DFT results

With r2SCAN meta-GGA, we obtain for Ta8V8Fe5Co3 [P422] a density of states within about 0.4 eV of the Fermi level of 1.140 states/eV per atom and an energy of mixing from TaVCo and TaVFe in the P4/nbm structure of -1.071 meV/atom.

Calculations on delta-AuSn with r2SCAN meta-GGA yield a density of states within about 0.4 eV of the Fermi level of 0.328 states/eV per atom.

With TASK, we obtain for InAl<sub>5</sub>N<sub>4</sub>P<sub>2</sub> [#8] a density of states within about 0.4 eV of the Fermi level of 0.015 states/eV per atom.

Calculations on substitutional Os on the Fe site in FeSi [#221] (6.25% Os-doped) with r2SCAN meta-GGA yield a density of states within about 0.4 eV of the Fermi level of 0.392 states/eV per atom.

Calculations on substitutional Cl on the S site in Zr<sub>2</sub>PS<sub>2</sub> [#166] (sublattice concentration 1/14) with vdW-DF-cx yield a density of states within about 0.4 eV of the Fermi level of 0.339 states/eV per atom.

With r2SCAN meta-GGA, we obtain for a neutral Ta monovacancy in TaMoIr<sub>2</sub> [#123] (32-atom host supercell) a density of states within about 0.4 eV of the Fermi level of 0.824 states/eV per atom.

Calculations on Nb<sub>9</sub>Bi<sub>2</sub>S<sub>16</sub> [#8] (two dopants in close proximity) with optB88-vdW yield a density of states within about 0.4 eV of the Fermi level of 0.501 states/eV per atom.

With HSEsol+SOC, we obtain for CaCu<sub>2</sub>O<sub>3</sub> [#59] a density of states within about 0.4 eV of the Fermi level of 0.200 states/eV per atom.